trigonal MgIn2HfO6 (P-3m1, #164), uniaxially strained by +2.25% along [11-20] / GGA-PBEsol / lowest q = 0 optical phonon frequency ν_opt (minus sign if imaginary) 65.08 cm⁻¹ / direction-averaged optical dielectric constant 4.896 / static refractive index n(0) averaged over directions 2.213
rhombohedral PbTiBr6 (R3, #146) / PET-OMat-S+D3(BJ) (machine-learned potential) / lowest q = 0 optical phonon frequency ν_opt (minus sign if imaginary) 28.28 cm⁻¹
trigonal MgZn2O3 (P-3m1, #164), under an applied pressure of 3 GPa / GGA-PBE / lowest q = 0 optical phonon frequency ν_opt (minus sign if imaginary) 115.5 cm⁻¹ / direction-averaged optical dielectric constant 4.463
orthorhombic IrRh2Al3 (Cmmm, #65) / PET-OMAD-S (machine-learned potential) / lowest q = 0 optical phonon frequency ν_opt (minus sign if imaginary) 120.4 cm⁻¹
NiCu3 (I4/mmm) / EAM (force field) / lowest q = 0 optical phonon frequency ν_opt (minus sign if imaginary) 183.8 cm⁻¹
rhombohedral Zn2Ge2C3 (R3m, #160) / SevenNet-l3i5 (machine-learned potential) / lowest q = 0 optical phonon frequency ν_opt (minus sign if imaginary) 65.89 cm⁻¹
trigonal TaSi3C4 (P3m1, #156) / PET-MAD-S 1.6 (machine-learned potential) / lowest q = 0 optical phonon frequency ν_opt (minus sign if imaginary) 107.2 cm⁻¹
rhombohedral CuAlCr2Te6 (R3, #146) / MACE-MPA-0 (machine-learned potential) / lowest q = 0 optical phonon frequency ν_opt (minus sign if imaginary) 45.18 cm⁻¹
TaPtS4, freestanding sheet, +4.5% equibiaxial in-plane strain / PET-MAD-S 1.6 (machine-learned potential) / lowest q = 0 optical phonon frequency ν_opt (minus sign if imaginary) -40.42 cm⁻¹
tetragonal WMoS6 (P4mm, #99) / PET-OMAD-S (machine-learned potential) / lowest q = 0 optical phonon frequency ν_opt (minus sign if imaginary) -93.07 cm⁻¹
PtS (P42/mmc), +1.5% biaxial strain in the (001) plane / GGA-PBEsol / lowest q = 0 optical phonon frequency ν_opt (minus sign if imaginary) 107.2 cm⁻¹
trigonal WMoSTe3 (P3m1, #156), +1.2% shear deformation between [11-20] and [0001] / rVV10 / lowest q = 0 optical phonon frequency ν_opt (minus sign if imaginary) 21.78 cm⁻¹
TiSiO4 (F-43m), +1.5% biaxial strain in the (001) plane / GGA-PBE / lowest q = 0 optical phonon frequency ν_opt (minus sign if imaginary) 51.55 cm⁻¹ / direction-averaged optical dielectric constant 2.608 / static refractive index n(0) averaged over directions 1.615 / signed birefringence (n_ε − n_ω) -0.023
rhombohedral ZnPtP2 (R3m, #160) / PET-OMat-S (machine-learned potential) / lowest q = 0 optical phonon frequency ν_opt (minus sign if imaginary) 45.13 cm⁻¹
monoclinic ScAl3O6 (Cm, #8) / GGA-PBEsol / lowest q = 0 optical phonon frequency ν_opt (minus sign if imaginary) 140.5 cm⁻¹ / direction-averaged optical dielectric constant 3.551 / static refractive index n(0) averaged over directions 1.884
rhombohedral ScInN2 (R-3m, #166), +2% biaxial strain in (10-10), no Poisson relaxation / MACE-MPA-0 (machine-learned potential) / lowest q = 0 optical phonon frequency ν_opt (minus sign if imaginary) 74.32 cm⁻¹